First-principles data

Q: What does transition-state theory on PBEsol with r²SCAN+rVV10's prefactor give for one adsorbed Cu atom at a B-type step (triangular microfacet) of Cu(111) with an alternating Cu–In step edge (remark: the same calculation in r2SCAN+rVV10 missed its lab check on barriers; the adatom is metastable, as it's lower once it enters or rearranges the surface; the added element's arrangement is assumed)?
A: The rate per path of hopping along the step's foot (25 °C) is 850000 s⁻¹, the rate per path of hopping along the step's foot (100 °C) is 1.7e+07 s⁻¹, the rate per path of hopping along the step's foot (250 °C) is 5.4e+08 s⁻¹ and the rate per path of hopping along the step's foot (400 °C) is 3.7e+09 s⁻¹.